With DFT-PBE, we obtain for Ni2GeSi [P21/m] (at 2 GPa) a distance from Ni to its farthest first-shell neighbor of 2.857 angstrom and a volumetric strain of -1.309 %.
With DFT-PBE, we obtain for La2Ni5Cu5 [Amm2] a distance from Ni to its farthest first-shell neighbor of 3.010 angstrom.
Calculations on NiAuSn8 [C222, #21] (under biaxial strain of +1.2% in the (100) plane) with DFT-PBEsol yield a distance from Ni to its farthest first-shell neighbor of 2.719 angstrom and an out-of-plane strain normal to (100) of -0.752 %.
Calculations on Fe2Ru3Ni3 [Pmmm] with DFT-PBEsol yield a distance from Ni to its farthest first-shell neighbor of 2.581 angstrom.
With DFT-PBEsol, we obtain for PtNi4CuAl6 [Pm, #6] (uniaxially strained by +1% along [010]) a distance from Ni to its farthest first-shell neighbor of 2.950 angstrom and an average strain perpendicular to the loading direction of -0.406 %.
With DFT-PBE, we obtain for FeNiB2 [Pmn21] (+0.75% uniaxial strain along [100]) a distance from Ni to its farthest first-shell neighbor of 2.201 angstrom and an average strain perpendicular to the loading direction of -0.283 %.
With DFT-PBEsol, we obtain for Ru2IrNi [P2/m, #10] (pressurized to 20 GPa) a distance from Ni to its farthest first-shell neighbor of 2.608 angstrom and a volumetric strain of -5.256 %.
Calculations on PtNiGeSi [Pmn2_1, #31] with DFT-PBE yield a distance from Ni to its farthest first-shell neighbor of 3.056 angstrom.
With DFT-PBEsol, we obtain for rammelsbergite (NiAs2) [Pnnm] (+3.6% uniaxial strain along [010]) a distance from Ni to its farthest first-shell neighbor of 2.376 angstrom and an average strain perpendicular to the loading direction of -0.839 %.
Calculations on PtNi3Si4 [Cmc21] (-1.6% uniaxial strain along [010]) with DFT-PBE yield a distance from Ni to its farthest first-shell neighbor of 2.775 angstrom and an average strain perpendicular to the loading direction of 0.531 %.
Calculations on CoNiSi2 [Pmc2_1, #26] (under biaxial strain of -1.6% in the (001) plane) with DFT-PBEsol yield a distance from Ni to its farthest first-shell neighbor of 2.719 angstrom and an out-of-plane strain normal to (001) of 1.583 %.
With DFT-PBE, we obtain for MnFePtNi [Pmmm, #47] (under biaxial strain of +0.5% in the (001) plane) a distance from Ni to its farthest first-shell neighbor of 2.675 angstrom and an out-of-plane strain normal to (001) of -0.617 %.
Calculations on orthorhombic NiGe [Pnma] with DFT-PBEsol yield a distance from Ni to its farthest first-shell neighbor of 2.775 angstrom.
Calculations on PtPdNi2Ge4 [Pm] (-1% uniaxial strain along [001]) with DFT-PBE yield a distance from Ni to its farthest first-shell neighbor of 2.949 angstrom and an average strain perpendicular to the loading direction of 0.334 %.
Calculations on FeNiB [Fmmm] (-3% biaxial strain in the (010) plane) with DFT-PBE yield a distance from Ni to its farthest first-shell neighbor of 2.697 angstrom and an out-of-plane strain normal to (010) of 2.441 %.
Calculations on TiCoNi2Al2 [Amm2, #38] (pressurized to 8 GPa) with DFT (r2SCAN) yield a distance from Ni to its farthest first-shell neighbor of 3.013 angstrom and a volumetric strain of -4.199 %.
With DFT-PBEsol, we obtain for Fe3NiB4 [Imm2, #44] (uniaxially strained by -1% along [001]) a distance from Ni to its farthest first-shell neighbor of 2.142 angstrom and an average strain perpendicular to the loading direction of 0.301 %.
Calculations on PtNiSi2 [Pmn2_1, #31] (uniaxially strained by -1.5% along [010]) with DFT-PBE yield a distance from Ni to its farthest first-shell neighbor of 2.852 angstrom and an average strain perpendicular to the loading direction of 0.516 %.
Calculations on FeCoNi2 [Pmmm] (-2% biaxial strain in the (001) plane) with DFT-PBEsol yield a distance from Ni to its farthest first-shell neighbor of 2.517 angstrom and an out-of-plane strain normal to (001) of 1.303 %.
With DFT-PBE, we obtain for NiPt3Si4 [Pm] (+1% biaxial strain in the (100) plane) a distance from Ni to its farthest first-shell neighbor of 2.920 angstrom and an out-of-plane strain normal to (100) of -0.824 %.
With DFT-PBEsol, we obtain for Pt3Ni5Ge3Si5 [Pm, #6] (under biaxial strain of +1% in the (001) plane) a distance from Ni to its farthest first-shell neighbor of 2.966 angstrom and an out-of-plane strain normal to (001) of -1.116 %.
With DFT-PBE, we obtain for ZrNiGe2 [Pmn21] (+1% biaxial strain in the (001) plane) a distance from Ni to its farthest first-shell neighbor of 2.502 angstrom and an out-of-plane strain normal to (001) of -0.797 %.
With DFT-PBE, we obtain for YZr2Ni3Al3 [Imm2, #44] (under biaxial strain of -2.4% in the (001) plane) a distance from Ni to its farthest first-shell neighbor of 2.794 angstrom and an out-of-plane strain normal to (001) of 2.193 %.
With DFT-PBEsol, we obtain for CoNi2Cu [P2/m, #10] (under biaxial strain of -3.6% in the (010) plane) a distance from Ni to its farthest first-shell neighbor of 2.519 angstrom.
Calculations on Fe5Ni3 [C222, #21] (under biaxial strain of -1% in the (001) plane) with DFT-PBEsol yield a distance from Ni to its farthest first-shell neighbor of 2.527 angstrom and an out-of-plane strain normal to (001) of 0.770 %.
Calculations on Zr2PtNi [Amm2, #38] (under biaxial strain of -1.5% in the (001) plane) with DFT-PBEsol yield a distance from Ni to its farthest first-shell neighbor of 2.928 angstrom and an out-of-plane strain normal to (001) of 1.480 %.
With DFT-PBE, we obtain for PdNi7Ge7Si [Pm, #6] (under biaxial strain of +1.6% in the (001) plane) (remark: doubtful) a distance from Ni to its farthest first-shell neighbor of 2.947 angstrom.
Calculations on Mn2CoNi [Pmmm, #47] (pressurized to 8 GPa) with DFT-PBE yield a distance from Ni to its farthest first-shell neighbor of 2.488 angstrom and a volumetric strain of -4.245 %.
Calculations on Fe2RuPd2Ni3 [Pmm2, #25] (under biaxial strain of +1.5% in the (010) plane) with DFT-PBE yield a distance from Ni to its farthest first-shell neighbor of 2.662 angstrom and an out-of-plane strain normal to (010) of -1.611 %.
Calculations on RuNiCu2 [Cm, #8] (under biaxial strain of +2% in the (100) plane) with DFT-PBE yield a distance from Ni to its farthest first-shell neighbor of 2.672 angstrom and an out-of-plane strain normal to (100) of -1.486 %.
Calculations on CuCoPtNi [Pmmm, #47] with DFT (LDA) yield a distance from Ni to its farthest first-shell neighbor of 2.548 angstrom.
With DFT-PBEsol, we obtain for Fe4Ni3 [Immm] a distance from Ni to its farthest first-shell neighbor of 2.549 angstrom.